DFT results

When Rh at an interstitial site in wurtzite GaN in P6₃mc, No. 186 (charge +1, spin 1, about C3v symmetry, nucleus: Ga with 4 N at 1.94 to 1.96 Å, 3.95 Å from the atom with the most spin, mean of 3 alike) is calculated with DD-PBE0 on HSE06 geometries, the quadrupole coupling eQVzz/h of ⁶⁹Ga is 7.23 MHz and the net spin on the atom (in its Voronoi cell) is 0.011 electrons.